Calculations on an O atom (neighbours Ga at 1.85 Å (which has 4 O), Zn at 2.01 Å (4 O), Zn at 2.04 Å (3 O), Zn at 2.29 Å (4 O); 3.11 Å from the defect) at an O vacancy (charge 0; the missing O was bonded to 1 In and 2 Zn; nearest metals Zn at 1.6 Å, Zn at 1.7 Å, In at 1.9 Å, Zn at 3.0 Å and Zn at 3.0 Å) in In-Ga-Zn oxide (amorphous, 1:3:6 metal atomic ratio) with LAK on r2SCAN geometries (remark: such values missed their lab check; a learned potential made the glass) yield a ¹⁷O quadrupole coupling C_Q (eQV_zz/h) of 2.68 MHz and an EFG tensor asymmetry of 0.85.

Calculations on monoclinic (P21/c) HfO2 (clamped to the polar phase's (101) plane at -1% biaxial strain, in its own lowest orientation) with DFT-r2SCAN (remark: not checked against measurements; the monoclinic phase is strongly distorted) yield a minimum pseudocubic lattice parameter of 4.980 Å, a median of the three pseudocubic lattice parameters of 5.168 Å and a maximum pseudocubic lattice parameter of 5.510 Å.

With DFT-PBEsol, we obtain for a single Ir adatom on clean TiC(100) (unreacted adsorbed state) (remark: the same calculation in r2SCAN+rVV10 missed its lab check) an energy released on adsorbing a free atom from vacuum (positive if exothermic) of 5.95 eV.

With DFT-r2SCAN, we obtain for an O atom (bonded to 2 In and 1 Zn; to 2 In, 1 Ga and 1 Zn without the defect; 2.11 Å from the defect) at an O vacancy holding one H (charge -1; as H on metal; the missing O was bonded to 3 In and 1 Zn; nearest metals In at 1.7 Å, Zn at 2.1 Å, In at 2.5 Å, In at 2.6 Å and In at 3.4 Å) in In-Ga-Zn oxide (amorphous, 5:1:3 metal atomic ratio) (remark: such values missed their lab check; a learned potential made the glass; it may ionize in a larger cell; metals trap two of the electrons, and in HSE06 such forms are almost never as stable as charge +1) a ¹⁷O quadrupole coupling C_Q (eQV_zz/h) of 4.07 MHz and an EFG tensor asymmetry of 0.58.

Calculations on rutile-phase TiO2 with 6 substitutional Hf on the Ti sublattice per 8-formula-unit supercell (one quasirandom arrangement, zero-stress geometry, space group Cm (No. 8), ideal rutile axis convention a ≤ b, one domain, strain clamped, 0 K) with DFT-PBEsol (remark: the same calculation in r2SCAN+rVV10 missed its lab check; the cell is polar, so this may be a frozen ferroelectric's response; undoped rutile TiO2 comes out much too soft) yield an average static dielectric constant of 38.1, a static dielectric constant along a of 37.4, a static permittivity in the b direction of 37.4 and a static dielectric constant along c of 39.4.

Calculations on the H-vacancy pair (H_{i}–v_{O}) in cubic In2O3 (M_tot = 1 μ_B at q = +2, M_tot = 0 μ_B at q = +1, metastable state at q = +2) with DD-r2SCAN (remark: one charge is never the lowest (negative U); the pair isn't bound at some charges; one vibration describes it poorly; from an extrapolated curve; such barriers missed their lab check, and real ones can be far lower) yield a Marcus activation energy for electron capture by the defect in charge state +2 of 0.03 eV.

Calculations on diffusion of Al-site Nb via Al vacancies in cubic Al (space group Fm-3m) (path: the lowest for long-range travel) with DFT-PBEsol (remark: this method missed its lab check) yield a diffusion barrier at -1.5% volume change under isotropic (hydrostatic) strain of 2.006 eV, a diffusion barrier at +1.5% volume change under isotropic (hydrostatic) strain of 1.996 eV, a lowest migration barrier over all orientations under -2% biaxial strain in the (111) plane of 1.966 eV, a lowest migration barrier over all orientations under +2% biaxial strain in the (111) plane of 1.968 eV, a minimum hopping barrier among orientations at ε = -1% under uniaxial stress σ ∥ [100] of 1.975 eV and a minimum hopping barrier among orientations at ε = +1% under uniaxial stress σ ∥ [100] of 1.922 eV.

With r2SCAN + transition-state theory with a kT/h prefactor, we obtain for an O vacancy near the interface of amorphous SiO2 on amorphous InGaZnO4 (5.9 Å into the amorphous SiO2 from interface 2, total charge +1, reaction: Si-H-Si → Si-Si + H on a nearby anion) (remark: one path at one site in one model; not checked against measurements) a lg(kf/s⁻¹), ZPE-corrected, at 125 °C of -14.1, a lg(kf/s⁻¹), ZPE-corrected, at 400 °C of -2.8, a common logarithm of the zero-point-corrected back-reaction rate in s⁻¹ at 125 °C of -8.1 and a common logarithm of the zero-point-corrected back-reaction rate in s⁻¹ at 400 °C of 0.7.

Calculations on intact adsorbed WF6 on bare (110) face of RuAl (surface concentration Γ = 1.00 nm⁻²) with r2SCAN on r2SCAN+rVV10 geometries (remark: partly dissociated, with a bond stretched by over 18%; at best metastable, as a reacted form is lower) yield a work function of the adsorbate-covered surface of 5.66 eV.

With LAK on r2SCAN geometries, we obtain for an O atom (bonded to 1 In, 1 Ga and 2 Zn; to 1 Ga and 2 Zn without the defect; 2.69 Å from the defect) at interstitial H (charge -1; as a hydroxyl; nearest metals Zn at 2.3 Å, Ga at 2.3 Å, Zn at 2.6 Å, Zn at 2.7 Å and In at 2.7 Å) in In-Ga-Zn oxide (amorphous, 4:2:3 metal atomic ratio) (remark: such values missed their lab check; a learned potential made the glass; metals trap two of the electrons, and in HSE06 such forms are almost never as stable as charge +1) a ¹⁷O quadrupole coupling C_Q (eQV_zz/h) of 2.32 MHz.

Calculations on an interstitial N atom (N_{i}) in hexagonal Al5W intermetallic (space group P6_322) with RPBE (remark: not checked against measurements) yield a relative formation energy of N (most stable site = 0) under extreme Al-rich conditions, at which a native defect forms at no energy cost of 0.00 eV, a relative formation energy of N (most stable site = 0) under extreme W-rich conditions, at which a native defect forms at no energy cost of 0.00 eV and a formation energy relative to the most stable N site, at the midpoint of the chemical potential range of 0.00 eV.

With ωB97M(2)//PBE0-D3(BJ), we obtain for the gas-phase reaction Si(CH3)3(N(C(CH3)(NCH3))(CH3)) → Si(CH3)(N(C(CH3)(NCH3))(CH3)) + C2H6 (remark: not checked against measurements) an enthalpy change for the reaction at 298 K of 161.3 kJ/mol.

Calculations on the aqueous conversion of [In(C6H8N3O2)(H2O)3]²⁺ (octahedral, singlet, ligand bound by 1 amine N, 1 carboxyl O and 1 ring N, protonated at ring N) to [In(C6H8N3O2)(H2O)4]²⁺ (pentagonal bipyramidal, singlet, ligand bound by 1 amine N, 1 carboxyl O and 1 ring N, protonated at ring N) (balanced by liquid water; ligand, in any protonation state: L-histidinate) with r2SCAN-D4/SMD//B3LYP-D4 with no outer waters (remark: not checked against measurements) yield a standard Gibbs energy change at 25 °C of 10.4 kJ/mol.

Calculations on a full inhibitor layer of butanal (bound by butanal + H* → C4H9O*) on β-Si3N4(0001) with surface group densities of 6.0 nm⁻² (OH) and 6.0 nm⁻² (NH) (1.50 nm² periodic slab, molecular surface concentration 6.0 nm⁻²) with optB88-vdW//r2SCAN+rVV10 (remark: r2SCAN+rVV10 missed its lab check on layers' densities and losses; the slab has a lower form; this layer may not form) yield a total reaction energy of the layer divided by its number of molecules of -0.72 eV and a reaction energy for returning the most weakly bound molecule to the layer of -0.49 eV.

With DFT-r2SCAN, we obtain for Cl migration by the interstitial mechanism in Ru (space group P63/mmc) (at the highest saddle for diffusion in three dimensions, Cl next to 7 Ru) (remark: rough, from a coarse k-mesh) a defect relaxation volume of 20.6 Å³.

Calculations on an O atom (bonded to 2 Ga and 1 Zn at 1.84 to 1.95 Å) in InGaZnO4 in a low-density amorphous state at 5.24 g/cm³ (defect-free quenched configuration #4) with r2SCAN with semicore states (remark: such values missed their lab check; a learned potential made the glass) yield a ¹⁷O quadrupole coupling C_Q (eQV_zz/h) of 5.67 MHz.